{"compound": "KV3Si2O9", "space_group": "P63/mmc", "system": "(0001) surface", "method": "r2SCAN+U", "anion-site hydrogen adsorption energy ΔE_ads [eV]": -0.37}
{"compound": "ordered Ge0.125Si0.875", "space_group": "P-43m", "method": "hybrid DFT (HSE06)", "calculated smallest valence-to-conduction band separation at the same k-point [eV]": 0.97, "calculated band gap in the presence of spin-orbit coupling [eV]": 0.94}
{"compound": "La4Ti5Si4O22", "space_group": "C2/m", "method": "hybrid DFT (HSE06)", "calculated E_gap [eV]": 0.60}
{"compound": "Zr5N2", "space_group": "C2/c", "system": "(201) surface", "method": "r2SCAN+rVV10", "work function [eV]": 3.03}
{"compound": "Al2Ba2Mg15", "space_group": "R-3m", "method": "DFT (r2SCAN)", "bulk modulus B [GPa]": 35}
{"compound": "La8O32V7W", "space_group": "P1", "method": "DFT (PBEsol)", "remark": "the magnetic order is undecided", "maximum local magnetic moment [μ_B]": 0.50, "spontaneous magnetization [T]": 0.02, "E(lowest non-FM order) − E(FM) [meV per magnetic atom]": 0.0}
{"compound": "ThNCl (thorium nitride chloride)", "space_group": "P4/nmm", "system": "(001) face", "method": "the study of adsorption in HSE06 (starting from r2SCAN+rVV10's structures)", "H adsorption energy (HSE06) [eV]": 2.23}
{"compound": "Bi5S7", "space_group": "C2/m", "method": "r2SCAN+rVV10", "crystal density [g/cm³]": 6.84, "decomposition energy (negative if stable) [meV atom⁻¹]": 69, "cohesive energy Ec [eV atom⁻¹]": 3.23, "DOS at the Fermi level [per eV per atom]": 0.31}
{"compound": "Ag2MgSiSe4", "space_group": "Pc", "method": "hybrid DFT (HSE06)", "calculated smallest valence-to-conduction band separation at the same k-point [eV]": 2.37, "calculated band gap in the presence of spin-orbit coupling [eV]": 2.29}
{"compound": "CsCl-type MgRh(110) slab", "space_group": "Pm-3m", "method": "DFT (r2SCAN)", "work function [eV]": 4.32}
{"compound": "Bi16InMg7O48", "space_group": "Fmmm", "method": "DFT (r2SCAN)", "formation energy from the elements [eV atom⁻¹]": -1.37}
{"compound": "Ge5Te6", "space_group": "C2/m", "system": "(010) surface", "method": "DFT (r2SCAN)", "ionization energy [eV]": 4.62}
{"compound": "Cs2F4Hg", "space_group": "I4/mmm", "method": "hybrid DFT (HSE06)", "calculated smallest valence-to-conduction band separation at the same k-point [eV]": 5.30, "calculated band gap in the presence of spin-orbit coupling [eV]": 3.61}
{"compound": "I2SnY2", "space_group": "R-3m", "method": "r2SCAN+rVV10", "bulk modulus B [GPa]": 25}
{"compound": "PrTe2Tl", "space_group": "R-3m", "method": "r2SCANh", "remark": "4f levels left out", "calculated E_gap [eV]": 1.30}
{"compound": "orthopyroxene zinc metasilicate", "expt.": "ZnSiO3 (ilmenite, R-3): density = 5.253 g/cm³ (X-ray density, powder X-ray diffraction)", "method": "DFT (r2SCAN)", "crystal density [g/cm³]": 4.24, "decomposition energy (negative if stable) [meV atom⁻¹]": 29, "cohesive energy Ec [eV atom⁻¹]": 5.39}
{"compound": "HfPtZn", "space_group": "Cmcm", "system": "neutral missing zinc atom, Zn-rich", "method": "DFT (PBEsol)", "formation energy [eV]": 1.39}
{"compound": "Sr2Bi2O2S3", "space_group": "C2/m", "method": "DD-RSH-CAM with spin-orbit coupling", "calculated DD-RSH-CAM minimum direct gap minus fundamental gap [eV]": 0.10}
{"compound": "Dy3Cu2Ga3", "space_group": "Cmcm", "method": "DFT (r2SCAN)", "remark": "4f moments left out", "total magnetic moment per atom [Bohr magnetons per atom]": 0.00}
{"compound": "Ge4Ho3Si", "space_group": "P-62c", "system": "neutral missing silicon atom", "method": "DFT (r2SCAN)", "remark": "4f moments left out", "vacancy-induced Δμ_tot [μ_B]": 0.00}
{"compound": "ordered Mg0.25Cd0.75Te", "space_group": "P-43m", "method": "DD-RSH-CAM with spin-orbit coupling", "calculated DD-RSH-CAM minimum direct gap minus fundamental gap [eV]": 0.00}
{"compound": "zincblende gallium antimonide", "space_group": "F-43m", "expt.": "density = 5.619 g/cm³ (single crystal, 293 K), cohesive energy = 2.96 eV per atom (heats of formation)", "method": "r2SCAN+rVV10", "crystal density [g/cm³]": 5.59, "cohesive energy Ec [eV atom⁻¹]": 3.12}
{"compound": "AsCuSiZr", "space_group": "P4/nmm", "method": "DFT (r2SCAN)", "DFT-r2SCAN adsorption energy of atomic hydrogen [eV]": -0.67}
{"compound": "K2SnSe3", "space_group": "Cmce", "method": "r2SCAN+rVV10", "formation energy from the elements [eV atom⁻¹]": -1.05}
{"compound": "La16MnCu15Sb32", "space_group": "I-42m", "method": "DFT (PBEsol)", "formation energy from the elements [eV atom⁻¹]": -0.74}
{"compound": "CuZnAuSnSe4", "space_group": "I-4", "method": "hybrid DFT (HSE06)", "calculated E_gap [eV]": 0.39}
{"compound": "Ba5Ge2N6", "space_group": "C2/c", "system": "niobium incorporated on the germanium sublattice", "method": "a hydrogen-like model (on r2SCAN's band mass)", "remark": "a hydrogen-like estimate", "donor transition level below the conduction band minimum [eV]": 0.01, "ionization energy of the deepest defect level, measured from the nearer band edge [eV]": 0.01}
{"compound": "SbSe3Y", "space_group": "P21/m", "method": "DFT (r2SCAN)", "crystal density [g/cm³]": 5.04, "decomposition energy (negative if stable) [meV atom⁻¹]": 29, "cohesive energy Ec [eV atom⁻¹]": 4.06}
{"compound": "O3-LiMoO2(0001) slab", "method": "DFT (r2SCAN)", "surface formation energy [J/m²]": 0.10}
{"compound": "δ′-niobium nitride", "space_group": "P63/mmc", "system": "ion: N, by: vacancy, directions: 1", "method": "r2SCAN (on a learned potential's structures, which DFT didn't relax again where its forces were small, with any size correction from that potential's own relaxations)", "Em(V_N) along the lowest-barrier path [eV]": 3.46}
{"compound": "InLaNi", "space_group": "P-62m", "method": "DFT (r2SCAN)", "total magnetic moment per atom [Bohr magnetons per atom]": 0.00}
{"compound": "beta-PtO2", "space_group": "Pnnm", "system": "interstitial He", "method": "DFT (r2SCAN)", "net cell magnetic moment change ΔM for one added He atom [μ_B]": 0.00}